Simulation summary

Cl–Si(111) (one Si–Cl bond per top-layer atom), surface Cl atom (bonded to Si; 3.3 Å above the adsorbate-free surface's top heavy atom) beside reacted ClF3 (split into Cl (on Si), 2 × F (on Si) and Cl2FSi (with Cl2Si from the slab, with no bond to the surface)), adsorption density 0.87 nm⁻² by r²SCAN ΔSCF on r²SCAN+rVV10 geometries (remark: other products may be lower) => binding energy E_b of the chlorine 2p3/2 level with respect to the vacuum level of the surface without adsorbates (calibrated to one measured line) 206.21 eV
cubic diamond (C), Cd(C), spin magnetic moments of 3 and 2 μB in charge states +1 and 0, respectively by HSE => mass-weighted structural difference ΔQ = (Σ m_i ΔR_i²)^½ between charge states +1 and 0 0.57 amu^½ Å, maximum atomic displacement between charge states +1 and 0 0.04 angstrom
EtCp adsorbed on Si-terminated NiSi2(111) precovered with 13.0 Si per nm², simulation cell of 1.15 nm² in the surface plane by r²SCAN+rVV10//rev-vdW-DF2 (remark: the same calculation in rev-vdW-DF2 missed its lab check on clean surfaces) => formation energy referenced to gas-phase CH4 and H2 6.81 eV, shift in adsorption energy vs. the clean surface (positive if weaker) -0.16 eV
theta-Al2O3, v(Al)-mediated Zn(Al) diffusion, path: the lowest for long-range travel along one line, charge -4 by HSE (remark: the pair may not be bound; a rival form or path lies close; not checked against measurements) => activation volume for migration (positive when the barrier increases with pressure) 12.2 Å^3, strain derivative of the migration barrier for biaxial strain in the (001) plane (tensile positive) -296 meV/%, strain sensitivity of the diffusion (migration) barrier, ∂E_m/∂ε, uniaxial stress along [100], tension positive 39 meV/%